Simulation summary

| Formula | Space group | Method | Static dielectric constant |
|---|---|---|---|
| Ag3SnF7 | Cm | r²SCAN | 10.0 |